compound & symmetry & system & measured & functional & remark & formation energy [eV per atom] \\
\hline
Au$_2$Ag$_3$NiIn$_2$ & Amm2, orthorhombic & - & - & HSE & doubtful: it includes the strain energy of another functional's geometry & -0.06 \\
Ni$_2$Au$_2$In$_5$Bi & P3m1, trigonal & - & - & LDA & doubtful: it includes the strain energy of another functional's geometry & -0.08 \\
HfTiAg & I4mm & - & - & MACE-MPA-0 (machine-learned potential) & - & -0.07 \\
LiIr$_2$AuO$_6$ & R3, rhombohedral & - & - & RPA@r2SCAN & doubtful: it includes the strain energy of another functional's geometry & -0.57 \\
Ba2PbGeO6 & P4/mmm & - & - & LDA & - & -2.25 \\
Mg$_4$Pd$_3$Cu & R$\bar{3}$m, rhombohedral & - & - & r²SCAN & - & -0.55 \\
Zr$_4$FeN$_2$ & Cmcm, orthorhombic & FM spin arrangement & - & r²SCAN & doubtful: it includes the strain energy of another functional's geometry & -1.19 \\
cubic NiP$_2$ & - & - & NiP2 (C2/c): formation enthalpy -40 kcal/mol (298 K) & PET-OMat-S (machine-learned potential) & - & -0.40 \\